Simulation summary

Crystal  Symmetry  Theory  Remark  Mixing energy relative to Be and Ca in the P63/mmc structure [meV per atom]
CaBe3  #194  mBEEF  doubtful: it includes the strain energy of another functional's geometry  248.3
CaBe  #51  LDA  doubtful: it includes the strain energy of another functional's geometry  360.1
Ca7Be  #187  PBEsol  doubtful: the cell and its end members may not have kept one structure  250.4